At the DFT-HSE06 level, the (110) surface of Ca2AuBi [Fm-3m, no. 225] (10.6 Å thin film) shows an IP of 3.35 eV. At the DFT-HSE06 level, the (101) surface of CaV2Ga4 [I4/mmm, no. 139] (4.0 Å thin film) (remark: doubtful: it includes the strain energy of another functional's geometry) shows a surface energy γ of 1.40 J/m^2. According to DFT-PBEsol, the (0001) surface of La3Co3Bi [P6_3/m, no. 176] (10.6 Å thin film) has a WF of 3.05 eV. According to MACE-MPA-0+D3(BJ) (machine-learned potential), an isolated sheet of WMoS3Se [Cm, no. 8] (5L) has a cleaving energy of 0.52 J/m^2. At the DFT (LDA) level, the (010) surface of marcasite-type OsTe2 (16.0 Å thin film) (remark: doubtful: it includes the strain energy of another functional's geometry) shows a surface energy γ of 1.36 J/m^2. According to DFT-r2SCAN, the neutral V(La) defect (next to 9 Te) in La4BiTe7 [P-4m2, no. 115] (24 atoms per supercell) has an average outward displacement of the defect's nearest neighbors of 0.018 Å and a maximum host-atom displacement of 0.142 Å. According to HISS, HfVS2Se2 [Pm, no. 6] has a density of states within about 0.2 eV of the Fermi energy of 0.261 states/eV per atom, a spin polarization P close to the Fermi level of 50.48 % and a largest on-site spin moment of 1.715 Bohr magnetons. According to rMS-RPBEl, the (100) surface of Si2CGe [C2] (17.2 Å film) (remark: doubtful: it includes the strain energy of another functional's geometry) has a surface energy γ of 1.03 J/m^2. At the SevenNet-l3i5 (machine-learned potential) level, the Ti(V) defect in NbVFe2 [P4/mmm, no. 123] (1 out of 8) (remark: doubtful: it relaxed to a cell whose proportions differ from the given one's by over 8%) shows a substitution energy E_sub of -0.43 eV. According to DFT-HSE06, the (10-10) surface of Pb6STe5 [P-3m1, no. 164] (11.7 Å thin film) has a computed bandgap energy of 0.88 eV. According to BEEF-vdW, the (100) surface of SrAgIn2Sn [I4mm, no. 107] (9.2 Å thin film) (remark: doubtful) has a density of states within about 0.2 eV of the Fermi energy of 0.548 states/eV per atom. According to MACE-MPA-0 (machine-learned potential), Np2AsP [P4/mmm, no. 123] has a bulk modulus B0 of 111 GPa. According to DFT-r2SCAN, the Se(In) defect in 3R-CuInO2 (1 out of 7) has a cell parameter a of 3.310 Å, a unit-cell parameter c of 17.47 Å, an average distance from the impurity site to the 6 nearest atoms of 2.099 Å and a relative change in volume per atom of 0.414 %. At the PET-OMat-S (machine-learned potential) level, Nb7Mn6 [R-3m, no. 166] shows a volume of 15.0 Å3/atom. According to r2SCAN+SOC, the neutral V(Y) defect in Y2RhPd [P4/mmm, no. 123] (32 atoms per supercell) has a density of states within about 0.4 eV of the Fermi energy of 0.514 states/eV per atom. According to BEEF-vdW, an isolated sheet of HfZrTaS6 has a density of states within about 0.4 eV of the Fermi energy of 0.400 states/eV per atom. At the r2SCAN+SOC level, Ga substituting for Tl in YbPdTl [P31m] (1 in 9) shows a density of states within about 0.4 eV of the Fermi energy of 3.324 states/eV per atom. At the DFT-HSE06 level, the Cu(Mn) defect in C38-type MnAlGe (1 out of 8) shows a density of states within about 0.4 eV of the Fermi energy of 0.272 states/eV per atom, a spin polarization P close to the Fermi level of -12.52 %, a total spin moment ms of the cell of 24.46 Bohr magnetons and a largest on-site spin moment of 3.904 Bohr magnetons. According to vdW-DF2, the neutral Sc(i) defect in Sc6Sb2As3Te [C2/m, no. 12] (36-atom cell, μi = μi(pure element)) (remark: doubtful: it includes the strain energy of another functional's geometry) has a defect formation enthalpy ΔHf of 4.04 eV. According to rev-vdW-DF2, the neutral Zr(Hf) defect (site 1 of 3) in Hf3Zr2SSe9 [P3m1, no. 156] (45-atom cell, μi = μi(pure element)) (remark: doubtful: it includes the strain energy of another functional's geometry) has a defect formation enthalpy ΔHf of 0.08 eV. At the DFT-PBEsol level, a neutral Zr vacancy in ZrMoSi4C6 [Pmm2] (48-atom cell) shows a density of states within about 0.4 eV of the Fermi energy of 0.195 states/eV per atom. At the DFT-r2SCAN level, Hf3S4Te2 [P3m1, no. 156] shows a density of states within about 0.4 eV of the Fermi energy of 0.191 states/eV per atom. At the HISS level, the (010) surface of CaNi2P4 [Fddd, no. 70] (11.5 Å thin film) (remark: doubtful: it includes the strain energy of another functional's geometry) shows a surface energy γ of 0.99 J/m^2. At the DFT-HSE06 level, the (010) surface of InAl4As2Sb3 [Cm, no. 8] (8.5 Å thin film) shows a computed minimum direct energy gap of 1.697 eV. At the DFT-PBEsol level, WO3 [Cc, no. 9] shows a bulk modulus B0 of 63 GPa. In the lab, WO3 (P21/c) shows a bulk modulus of 27 GPa. According to TM, the (001) surface of Hf4TiN4 [I4/m, no. 87] (4.5 Å thin film) (remark: doubtful: it includes the strain energy of another functional's geometry) has a surface energy γ of 1.93 J/m^2. At the MS1 level, the S(Se) defect in AgIn2PSe2 [I-4m2, no. 119] (1 out of 10) shows a computed maximum gap around the Fermi energy of 0.293 eV and a computed energy gap between occupied and unoccupied states of 0.293 eV. According to DFT-r2SCAN, the Cu(Pt) defect in La3IrPt [C2/m, no. 12] (1 out of 6) has a substitution energy E_sub of 2.49 eV. According to DFT-r2SCAN, Mn2Fe2Co [R-3m] has a volume of 10.1 Å3/atom. At the DFT (LDA) level, the (10-10) surface of Mg2Pd3Sb [P-3m1, no. 164] (11.7 Å thin film) shows a density of states within about 0.2 eV of the Fermi energy of 0.401 states/eV per atom. According to PET-OMAD-S (machine-learned potential), In5AlAsP3Sb2 [Pm, no. 6] has a bulk modulus B0 of 55 GPa. At the N12-SX level, the (11-20) surface of KYO2 [P6_3/mmc, no. 194] (8.6 Å thin film) shows a computed bandgap energy of 2.63 eV.